With r2SCAN meta-GGA, we obtain for Mo2GaC MAX phase (P63/mmc) an elongation of the equilibrium crystal habit of 1.38, a flatness of the Wulff polyhedron of 1, a Wulff area fraction of the main facet family of 49 %, a Wulff-averaged surface energy of 1.953 J/m2, a formation energy of a 5 nm nanoparticle of 0.081 eV atom⁻¹ and a particle sphericity from the Wulff construction of 0.94.
Calculations on Si2Te (Pmmn) with r2SCAN meta-GGA yield a compression modulus of 30 GPa.
Calculations on H_i in monoclinic Ag2CdSnSe3S (Cm, #8) with the study of a defect (r²SCAN+rVV10, against HSE06's band edges) yield a ΔHf of the defect at EF = E_VBM + Eg/2 in its most favorable growth limit of 1.04 eV.
Calculations on monoclinic Ca2HoTaO6 (P21/c, #14) with r2SCAN meta-GGA (remark: 4f moments left out) yield a total magnetic moment per atom of 0.00 μB per atom.
With a search for hops corrected in HSE06 (with a learned potential, which alone relaxed some or all structures), we obtain for TiNb3O6 (R-3) (remark: here with no correction for the supercell's size) an O vacancy migration barrier along the lowest-energy path (HSE06) of 1.79 eV.
With r²SCANh, we obtain for monoclinic Bi4SnSi5O18 (Pm, #6) a ΔEf of -2.27 eV atom⁻¹.
With band alignment in G0W0 (on r²SCAN's bands), we obtain for a tetragonal Sr2CaWO6(100) slab (I4/m, #87) (remark: about 0.5 eV less on a face of like energy; the crystal distorts in a learned potential) a G0W0 ionization potential of 7.61 eV and a G0W0 electron affinity of 2.49 eV.
Calculations on sphalerite-type cadmium selenide with DD-RSH-CAM with spin-orbit coupling yield a theoretical excess of the smallest direct bandgap over the fundamental bandgap at the DD-RSH-CAM level of 0.00 eV.
With r²SCAN, against HSE06's band edges, we obtain for interstitial Zn in Zn2SnSiP4 (I-4) a donor ionization energy of 0.65 eV and a depth of the defect's deepest level from the nearer band edge of 0.65 eV.
With r2SCAN meta-GGA, we obtain for CuAl5 (P4/mmm) a mean formation energy of a set of vacancies of 0.63 eV.
Calculations on Ti3GeO8 (P2/m) with r2SCAN meta-GGA yield a stabilization energy due to electron self-trapping of 0.07 eV, a depth of the electron polaron state below the conduction band minimum of 0.68 eV and an energy level below the CBM of an electron self-trapped on Ti of 0.68 eV.
With r²SCAN, against HSE06's band edges, we obtain for Pd_In in cubic InAl3P4 (P-43m, #215) a donor ionization energy of 1.91 eV, an acceptor ionization energy of 1.21 eV and a depth of the defect's deepest level from the nearer band edge of 1.20 eV.
Calculations on a tetragonal Nb5SiB2(001) slab (I4/mcm, #140) with r2SCAN meta-GGA yield a surface energy of 2.67 J/m2.
With r2SCAN meta-GGA, we obtain for neutral v_O in tetragonal garnet calcium metagermanate (at the O-rich extreme) a formation energy E_f of 3.87 eV.
With r²SCAN+rVV10, we obtain for monoclinic tristrontium aluminate (P21, #4) a ΔEf of -3.17 eV atom⁻¹. In experiments on Sr3Al2O6 (Pa-3), the formation enthalpy is -844.79 kcal/mol, or -3.3303 eV/atom (298 K).
Calculations on Li24RuNb7O28 (P1) with HSEsol yield a theoretical bandgap energy of 1.28 eV.